Calculated properties

With B2GP-PLYP-D3(BJ)//ωB97X-D3(BJ), we obtain for gaseous Ge(O)H2 (name: dihydridooxogermanium) (remark: not checked against measurements; the ion is at best metastable) an adiabatic IP of 9.92 eV.
With RPBE//rev-vdW-DF2, we obtain for C6* (chain) → CCCCC* + C* on Al-terminated Al₃Ti(110) (chain-C6: a chain of bare carbon atoms) (remark: the barrier may be too low, as DFT didn't follow the whole path) an intrinsic activation energy of the surface step, from the adsorbed reactant of 1.35 eV.
Calculations on an In(Hf) center in monoclinic HfO₂ (P2₁/c) (net magnetization 1 μB (q = 0), 0 μB (q = -1)) with r2SCAN meta-GGA (remark: the same atoms are lower as another defect; depends on the cell's size; such values missed their lab check) yield a 1D effective phonon energy ħΩ, charge 0, 0/-1 CCD of 24 meV, a Franck–Condon shift d_FC in charge state -1, from the geometry of charge state 0 of 0.32 eV, a Huang–Rhys S of the final charge state -1 after a vertical transition at the geometry of charge state 0 of 4.7, a 1D effective phonon energy ħΩ, charge -1, 0/-1 CCD of 30 meV and a free-to-bound emission linewidth at 0 K (electron capture in charge state 0) of 0.37 eV.
Calculations on gaseous W(vinyl)F5 (name: pentafluoro(vinyl)tungsten) with ωB97M-V//ωB97X-D3(BJ) yield a C 2p contribution to the orbital from which the electron is removed in vertical ionisation of 84 %, a F 2p contribution to the orbital from which the electron is removed in vertical ionisation of 7 %, a fraction of the vertically ionized orbital outside the occupied free-atom shells of 5 % and a root-mean-square radius of the orbital emptied on vertical ionisation of 1.5 Å.